First-principles data

transition-state theory on rev-vdW-DF2//r2SCAN+rVV10 (no better than guessing on published processes) predicts that the initial uptake of HfCl4 after the inhibitor 3-hexyne (100 Pa; a layer with a one-molecule gap in each cell wherever it stays) on bare W(110) vs. amorphous Si3N4 (4.3 nm⁻² NH2, 4.3 nm⁻² NH) (p_precursor = 10 Pa) (remark: this method missed its lab check on sticking probabilities; first steps on ideal surfaces, not a film's selectivity; one patch of a glass that a learned potential made; the limits are for a further step that takes 1 s or no time; the slab has a lower form; this approach missed its lab check on selectivity; uptake on Si3N4 may be too high; uptake on W(110) is rough) has a lower bound on log10 of the ratio of uptake rates, W(110) to Si3N4, at 350 °C of -4.6 and a maximum log10 ratio of uptake rates, W(110) over Si3N4, at 350 °C (upper bound) of -3.0.